r²SCAN+rVV10 run on α-quartz SiO2(10-10) surface with vicinal silanols at 7.6 per square nanometre, C atom (bonded to 3 H and Al; C-Al 1.97 Å) of intact adsorbed AlMe3, adsorbate coverage of 0.76 per nm² finished: minimum C–H bond length = 1.09 Å, distance from C to its farthest bonded H neighbor = 1.10 Å, height above the topmost non-hydrogen atom of the adsorbate-free surface = 2.5 Å
ωB97X-D3(BJ) run on gaseous RhH(GeH3)(MeCp) (remark: a species has a lower, rearranged form; a species has a lower isomer) finished: μ = 3.64 D
PBEsol ΔSCF on r²SCAN+rVV10 geometries run on pristine bixbyite-type In2O3(111), surface O atom (bonded to 3 In, and to Hf of the adsorbate; 0.2 Å below the adsorbate-free surface's top heavy atom; one of 3 alike) beside reacted HfCl4 (split into Cl3Hf (on In and O) and Cl (on In)), adsorbate coverage of 0.56 per nm² (remark: its lab check passed, but had no case like this; other products may be lower) finished: BE(O 1s) relative to E_vac of the surface prior to adsorption (single-line experimental calibration) = 535.47 eV, ΔEB(O 1s) relative to the substrate line = 0.36 eV
optB88-vdW//rev-vdW-DF2 run on SiH3Cl/IrSi(011) (b < a < c setting, Si-terminated) with 19.1 Ir/nm² preadsorbed, A = 1.57 nm² (remark: the same calculation in rev-vdW-DF2 missed its lab check on clean surfaces; it may split as it lands) finished: E_ads (negative if bound) = -0.66 eV
r²SCAN+rVV10 run on Ge(111) with 100% of its topmost atoms present as Ge–H (one H each), band of the antisymmetric N-C stretch of CH3 bonded to N (3 modes per cell) at the reacting site after the step Ge-H* + Hf(NMe2)4 → Ge-Hf(NMe2)3* + HNMe2, simulation cell of 1.2 nm² (remark: not checked against measurements; the product may have lower forms) finished: IR intensity per cell from the dynamic dipole normal to the surface = 11 km/mol
DFT-r2SCAN run on tungsten carbide (P-6m2, no. 187), (01-12) cleavage, structure type WC, stepped cleavage surfaces, lateral cell size 5.79 × 5.82 Å (remark: not checked against measurements; r2SCAN probably overstates the clean faces' magnetism) finished: relaxed cleavage energy (sum over both faces, most stable structure found in r2SCAN) = 8.06 J m-2
r²SCAN+rVV10 run on Zr(NEtMe)4 adsorbed on a free monolayer of h-BN, adsorbed without dissociation, 0.74/nm² finished: distortion energy of the surface on adsorption = 0.01 eV, adsorbate deformation energy = 0.12 eV, E_int between the deformed adsorbate and surface = -0.89 eV, nonlocal dispersion component of E_ads = -0.64 eV
r²SCAN on r²SCAN+rVV10 geometries run on Ru(0001), with a quarter layer of O in hcp hollows (2×2), surface Ru atom (bonded to O and 9 Ru, and to 2 C and Co of the adsorbate; 1.0 Å below the adsorbate-free surface's top heavy atom) beside reacted dicobalt hexacarbonyl tert-butylacetylene (split into C12H9Co2O6 (on O and Ru) and H (on Ru)), coverage 0.57 per nm² (remark: other products may be lower) finished: ground-state Bader charge of Ru = 0.37 e, Bader charge of Ru with the core hole (hole charge included) = 0.04 e
rev-vdW-DF2 run on clean MgO(100) surface, ordered monolayer of the amine C6H7N (R-NH2 → RNH2*, R = phenyl), 3.79 × 10¹⁴ molecules/cm², 2 per cell (remark: not checked against measurements) finished: per-molecule reaction energy ΔEr (from the uncoated surface and gaseous reactant, ΔEr < 0 favorable) = -0.92 eV, monolayer formation energy per unit area from the uncoated surface and the gas (negative if favourable) = -3.5 eV/nm²
r²SCAN+rVV10 run on hydroxylated monoclinic HfO2(001), with 7.6 bridging OH per nm², band of the antisymmetric Hf-O stretch of O bonded to three Hf (mixed with the skeletal bend at Hf bonded to six O; skeletal bend at Hf bonded to seven O; the higher in wavenumber of 2 such; one mode per cell) at the reacting site before the step O-H* + O-HfCl3* → (O)2HfCl2* + HCl (earlier: HfCl4 binds at O-H and loses Cl as HCl; one surface proton had also moved), 1.1 nm² cell (remark: not checked against measurements) finished: IR intensity per cell from the dynamic dipole normal to the surface = 82 km/mol
LAK ΔSCF on r²SCAN geometries run on amorphous In-Zn oxide (In:Zn = 1:2), O atom (neighbours Zn at 1.95 Å (which has 4 O), In at 2.09 Å (6 O), Zn at 2.18 Å (5 O), In at 2.19 Å (5 O)), defect-free, quenched sample 4 (remark: not checked against measurements; a learned potential made the glass) finished: oxygen 1s core-level binding energy minus its mean value in the film without defects = -0.46 eV
rev-vdW-DF2 run on C2H2 adsorbed on Al/Cu-terminated θ-CuAl2(101) (remark: this method missed its lab check on binding energies) finished: harmonic-oscillator adsorption free energy at 10 Pa, 200 °C = -0.75 eV, harmonic-oscillator adsorption free energy at 10 Pa, 300 °C = -0.49 eV, harmonic-oscillator adsorption free energy at 10 Pa, 400 °C = -0.24 eV
transition-state theory on r²SCAN+rVV10 run on a-InGaZnO4 surface with an areal OH density of 6.9 × 10¹⁴ cm⁻², reaction O-H* + Sn(OMe)4 → O-Sn(OMe)3* + MeOH (first ligand exchange), simulation cell of area 1.16 nm² (remark: this method missed its lab check on barriers; one patch of a glass that a learned potential made; the products lie above the transition state) finished: log10(k/s⁻¹) from the adsorbed state at 100 °C = 5.8, log10(k/s⁻¹) from the adsorbed state at 200 °C = 6.9, log10(k/s⁻¹) from the adsorbed state at 300 °C = 7.7, log10(k/s⁻¹) from the adsorbed state at 400 °C = 8.1
DD-PBE0 on HSE06 geometries run on zinc oxide, S_O-S_O pair, charge +1, spin 1/2, about Cs symmetry, nucleus: Zn with 3 O at 1.93 to 1.94 Å and 1 S at 2.34 Å, 2.34 Å from the atom with the most spin, mean of 2 alike (remark: this charge is never the stable one) finished: ⁶⁷Zn quadrupolar coupling constant CQ = 28.1 MHz, atomic spin population (Voronoi partitioning) = 0.040 electrons
DD-PBE0 on HSE06 geometries run on wurtzite AlN (P63mc), Ti on Al's site next to Y on Al's site, charge -1, spin 1, about Cs symmetry, nucleus: Al with 4 N at 1.81 to 1.92 Å, 3.32 Å from the atom with the most spin, mean of 2 alike finished: atomic spin population (Voronoi partitioning) = 0.009 electrons
HSE06 on r²SCAN geometries run on amorphous In-Ga-Zn oxide (In:Ga:Zn = 1:4:1), O atom (bonded to 3 Ga at 1.82 to 1.97 Å), defect-free, quenched sample 8 (remark: such values missed their lab check; a learned potential made the glass) finished: ¹⁷O QCC (C_Q) = 4.15 MHz